Simulation summary

Q: What does r2SCAN give for the oxygen vacancy complexed with hydrogen in the vicinity of the interface of amorphous Al2O3 with bixbyite-type In2O3(001) (at a depth of 1.9 Å in amorphous Al2O3 from interface 1) (remark: one site in one model; one charge is only metastable; the passivant doesn't stay bonded at the defect; includes a wider rearrangement of the stack; its depth differs with its charge; the same calculation in HSE06 missed its lab check)?
A: The transition level above valence band of bixbyite In2O3 (+3/+1) is 2.90 eV.